HSE06 on r²SCAN geometries gives an O atom (bonded to 4 In at 2.17 to 2.24 Å) in amorphous 2:1:1 indium-gallium-zinc oxide (pristine, quenched model 3) (remark: such values missed their lab check; a learned potential made the glass) a C_Q(¹⁷O) of 2.51 MHz.
HSE06 on r²SCAN geometries predicts that an O atom (bonded to 4 Zn; 3.23 Å from the defect) at an O vacancy (charge +2; the missing O was bonded to 4 Zn; nearest metals Zn at 2.4 Å, Zn at 2.5 Å, Zn at 2.5 Å, Zn at 2.7 Å and Zn at 3.6 Å) in Ga-Zn-O in the amorphous phase (Ga:Zn at. ratio 1:5) (remark: such values missed their lab check; a learned potential made the glass) has a C_Q(¹⁷O) of 1.37 MHz.
r2SCAN meta-GGA predicts that an O atom (bonded to 3 Ga at 1.79 to 2.08 Å) in amorphous 2:2:1 indium-gallium-zinc oxide (pristine, quenched model 4) (remark: such values missed their lab check; a learned potential made the glass) has a C_Q(¹⁷O) of 4.38 MHz and an asymmetry parameter η of the electric field gradient tensor of 0.57.
HSE06 on r²SCAN geometries predicts that an O atom (bonded to 3 In; 3.23 Å from the defect) at an O vacancy holding two H (charge 0; as two H on metals; the missing O was bonded to 2 In and 1 Zn; nearest metals Zn at 1.9 Å, In at 2.0 Å, In at 2.1 Å, In at 3.1 Å and In at 3.4 Å) in In-Zn-O in the amorphous phase (In:Zn at. ratio 1:1) (remark: such values missed their lab check; a learned potential made the glass; includes a lasting rearrangement of the glass) has a C_Q(¹⁷O) of 5.74 MHz.